r²SCAN gives an O atom (bonded to 3 Ga; 2.77 Å from the defect) at an O vacancy holding one H (charge +1; as H on metal; the missing O was bonded to 1 In and 2 Ga; nearest metals Ga at 1.7 Å, In at 2.0 Å, Ga at 2.8 Å, Ga at 2.9 Å and Ga at 3.3 Å) in amorphous mixed oxide of indium, gallium and zinc in the atomic proportions 2:3:1 (remark: such values missed their lab check; a learned potential made the glass) a ¹⁷O C_Q of 5.20 MHz and an EFG asymmetry parameter η of 0.65.

HSE06 predicts that a Bi-for-As substitution in zinc-blende GaAs (F-43m, #216) has an only stable charge state of 0.00 e.